| crystal | space group | system | theory | remark | result |
|---|---|---|---|---|---|
| monoclinic NiPdPt2Si4 | No. 6 | constrained to the CoPt2NiSi4 lattice | GGA-PBEsol | - | near-Fermi-level density of states (DOS, window half-width ≈ 0.2 eV) 0.269 states/eV per atom |
| boron antimonide | - | 2D form | RPBE | without LO-TO splitting | highest-frequency Γ mode without LO–TO splitting 698 cm⁻¹ |